DFT results

MoIr5 (Cmmm) / MACE-MPA-0 (machine-learned potential) / isotropic shear modulus μ (Hill approximation) 212.6 GPa / E_Hill 535.4 GPa / polycrystalline Poisson's ratio ν (Hill average) 0.259 / polycrystalline longitudinal sound velocity 5.723 km/s / shear sound speed (polycrystalline) 3.262 km/s / Debye temperature from elastic constants 441.2 K
CuCd2GaSe4 (I-4), on the lattice of CuCd2GaS4 / PBEsol / frequency of the lowest Γ-point optical mode (negative values denote imaginary frequencies) -26.93 cm^-1